{"compound": "L12 Ni3Sn", "space_group": "Pm-3m", "system": "W substituting for Sn, 1 in 8", "method": "HSE06 hybrid DFT", "remark": "doubtful", "substitutional energy [eV]": 0.66}
{"compound": "orthorhombic copper germanium sulphide", "space_group": "Cmc2₁, #36", "system": "silicon-for-germanium substitution (Si(Ge)), 1 of 6 replaced", "method": "HSE06 hybrid DFT", "substitutional energy [eV]": -0.88}
{"compound": "trigonal ordered Ba₀.₂₅Ca₀.₇₅Al₂", "space_group": "P3m1, #156", "system": "titanium-for-calcium substitution (Ti(Ca)) (next to 12 Al, 3 Ba and 1 Ca), 1 of 9 replaced", "method": "DFT (PBEsol)", "substitutional energy [eV]": 1.35}
{"compound": "Sb2Se2Te", "space_group": "R-3m", "system": "Br substituting for Te, 1 in 7", "method": "r²SCAN+D3(BJ)", "substitutional energy [eV]": -0.45}